Crystal & Symmetry & Case & Functional & Remark & Result & lab value \\
\hline
hexagonal close-packed magnesium metal & - & relaxed from hcp & PBEsol & doubtful & mean Fermi velocity 9.198 10⁵ m/s & - \\
MgAl intermetallic & Fd$\bar{3}$m & - & rSCAN & - & mean Fermi velocity 10.35 10⁵ m/s & - \\
Ag$_{2}$InSn intermetallic & Cmmm & +2% (010) biaxial strain & PBE & - & mean Fermi velocity 10.34 10⁵ m/s; energy relative to the unstrained cell 2.764 meV/atom; mean in-plane stress, positive in tension 1.395 GPa & - \\
AgCu2Au & P3m1 & on the lattice of AgCu2In & vdW-DF-cx & - & mean Fermi velocity 10.94 10⁵ m/s & - \\
AsInNSb & P3m1 & constrained to the InGaNAs lattice & PBEsol & doubtful & mean Fermi velocity 5.997 10⁵ m/s & - \\
ScPd$_{3}$ intermetallic & Pm$\bar{3}$m & constrained to the LaPd$_{3}$ lattice & revPBE & - & mean Fermi velocity 3.834 10⁵ m/s & - \\
sulphur & Pm$\bar{3}$m & - & PBE+D3(BJ) & doubtful & mean Fermi velocity 15.06 10⁵ m/s & - \\
Bi$_{2}$SiZn & P4/mmm & - & PBEsol & doubtful & mean Fermi velocity 9.546 10⁵ m/s & - \\
PdAu intermetallic & R$\bar{3}$m & under uniaxial strain of +2.4% in the [1$\bar{1}$00] direction & rev-vdW-DF2 & - & mean Fermi velocity 4.822 10⁵ m/s; energy relative to the unstrained cell 3.140 meV/atom; uniaxial stress, positive in tension 2.549 GPa & - \\
PtCu$_{3}$ intermetallic & Pm$\bar{3}$m & - & r2SCAN & doubtful & mean Fermi velocity 5.817 10⁵ m/s & - \\
hcp Ru & P63/mmc & - & r2SCAN & doubtful & mean Fermi velocity 6.870 10⁵ m/s & - \\
GaAlNAs & P3m1 & -2% biaxial strain in the (0001) plane & LDA & - & mean Fermi velocity 3.926 10⁵ m/s; energy relative to the unstrained cell 8.247 meV/atom; mean in-plane stress, positive in tension -4.205 GPa & - \\
Au3Cu & Pm-3m & +2% uniaxial strain along [001], other dimensions held & PBEsol & - & mean Fermi velocity 8.272 10⁵ m/s; energy relative to the unstrained cell 3.270 meV/atom; uniaxial stress, positive in tension 3.735 GPa & - \\
Ag$_{2}$CuSn intermetallic & P3m1 & external pressure of 5 GPa & PBEsol & - & mean Fermi velocity 9.498 10⁵ m/s & - \\
InAlSb2 & Cm & - & AM05 & doubtful & mean Fermi velocity 8.999 10⁵ m/s & - \\
potassium triiodide & I4/mmm & - & vdW-DF & - & mean Fermi velocity 3.600 10⁵ m/s & - \\
NiCu$_{3}$ intermetallic & Pmm2 & - & rSCAN & doubtful & mean Fermi velocity 4.732 10⁵ m/s & - \\
CuSnO2 & P4mm & - & r2SCAN+rVV10 & - & mean Fermi velocity 4.181 10⁵ m/s & - \\
TlInNP & R3m & at 1.5 GPa & PBEsol & doubtful & mean Fermi velocity 4.002 10⁵ m/s & - \\
α-zirconium & P6$_{3}$/mmc & - & PBE & doubtful & mean Fermi velocity 2.987 10⁵ m/s & - \\
manganese monosulfide & P6$_{3}$/mmc & external pressure of 10 GPa & PBEsol & - & mean Fermi velocity 2.607 10⁵ m/s; largest spin moment on one atom 2.578 μB & MnS (α, Fm-3m) at ambient pressure: ordered moment 5 μB (for Mn, low temperature, neutron diffraction) \\
NiAg & Pm-3m & - & LDA & - & mean Fermi velocity 2.311 10⁵ m/s; largest spin moment on one atom 0.146 μB & - \\
moncheite (platinum ditelluride) & - & - & PBE+D3(BJ) & doubtful & mean Fermi velocity 5.708 10⁵ m/s & - \\
manganese(II) telluride & P6$_{3}$/mmc & - & PBE & - & mean Fermi velocity 3.335 10⁵ m/s; largest spin moment on one atom 3.657 μB & ordered moment 5 μB (NiAs type, for Mn) \\
CrB-type calcium monosilicide & Cmcm & external pressure of 8 GPa & PBE & doubtful & mean Fermi velocity 3.420 10⁵ m/s & - \\
tungsten & Im$\bar{3}$m & - & WC & - & mean Fermi velocity 8.124 10⁵ m/s & - \\
ordered Zr$_{0.5}$Hf$_{0.5}$N & P$\bar{6}$m2 & - & PBE+SOC & doubtful & mean Fermi velocity 4.757 10⁵ m/s & - \\
IrAg$_{3}$ intermetallic & Pmm2 & constrained to the CoAg$_{3}$ lattice & PBEsol & doubtful & mean Fermi velocity 3.819 10⁵ m/s & - \\
rock salt cerium monoxide & - & - & r2SCAN & - & mean Fermi velocity 2.090 10⁵ m/s; shear modulus (Hill average) 84.61 GPa; Young's modulus (Hill average) 215.5 GPa; elastic constant C11 344.5 GPa; elastic constant C12 65.63 GPa; elastic constant C44 59.83 GPa & - \\
zirconium mononitride & P6$_{3}$/mmc & under uniaxial strain of +1% in the [0001] direction & rev-vdW-DF2 & doubtful & mean Fermi velocity 4.654 10⁵ m/s & - \\
ordered Hf$_{0.5}$Ti$_{0.5}$Si & Cmmm & - & r2SCAN & doubtful & mean Fermi velocity 4.047 10⁵ m/s & - \\
niobium bismuth chloride NbBiCl & R3m & - & PBE+D3(BJ) & - & mean Fermi velocity 4.651 10⁵ m/s & - \\